amorphous SiO2 surface with an F coverage of 4.1 nm⁻², ligand transfer F* + HCl → Cl* + HF, which hands Cl to a top Si atom (originally bonded to 3 O and 1 F), surface unit cell of 1.45 nm² | ωB97M-V//r2SCAN+rVV10 (remark: not checked against measurements; one patch of a glass that a learned potential made) | adsorption energy E_ads prior to reaction, with negative values for exothermic adsorption -0.28 eV | reaction energy ΔE = E(separated products) − E(separated reactants) 0.54 eV | reaction energy to the adsorbed products, referenced to the separated reactants, excluding desorption 0.24 eV | energy to desorb the gaseous product 0.30 eV
chlorine-covered silicon (001)-2×1 surface containing rebonded SB steps, reaction SiCl2(g) + Cl* → SiCl3* (insertion in a surface bond) at a surface Si atom that is rebonded to a step, surface cell area 4.73 nm² | r2SCAN+rVV10 (remark: not checked against measurements) | E_ads of the unreacted molecule (negative = bound) -0.76 eV | reaction energy with the separated reactants as the zero of energy, to the product -2.06 eV
GaN(10-10), with one NH2 on each top Ga and one H on each top N, reaction N-GaMe2* + NH2 → N-GaMe(CH2)* + NH3 (hydrogen abstraction by a radical; following N-H* + GaMe3 → N-GaMe2* + CH4; the grafted Ga is bonded to one N and one NH2 of the surface), 0.99 nm² cell | r2SCAN+rVV10 (remark: not checked against measurements; no other adsorption site was searched) | binding energy of the reactant to the surface (negative if bound) -0.23 eV
Cl-covered Ge(111), reaction SiCl2(g) + Cl* → SiCl3* (insertion in a surface bond) at a surface Ge atom, 1.25 nm² cell | HSE06-D3(BJ)//r2SCAN+rVV10 with a ωB97M-V cluster correction (remark: not checked against measurements) | E_ads of the unreacted molecule (negative = bound) -0.33 eV | reaction energy with the separated reactants as the zero of energy, to the product -1.46 eV
Cl-covered Si(001)-2×1, reaction H(g) + Cl* → HCl(g) (abstraction by a radical) at a surface Ge atom next to Si, 2.36 nm² cell | rev-vdW-DF2//r2SCAN+rVV10 (remark: not checked against measurements) | E_ads of the unreacted molecule (negative = bound) -0.07 eV | net reaction energy including product desorption, from separated reactants to separated products -1.03 eV | reaction energy to the adsorbed product state, referenced to the separated reactants, before desorption -1.16 eV | desorption energy of the volatile product 0.13 eV
chlorinated monoclinic HfO2(-111) surface at a Cl coverage of 9.2 nm⁻², ligand transfer Cl* + Sn(acac)2 → acac* + SnCl(acac), which hands acac to a top Hf atom (originally bonded to 4 O and 3 Cl), surface unit cell of 1.31 nm² | rev-vdW-DF2//r2SCAN+rVV10 (remark: not checked against measurements; includes the strain of a crowded layer) | adsorption energy E_ads prior to reaction, with negative values for exothermic adsorption -0.62 eV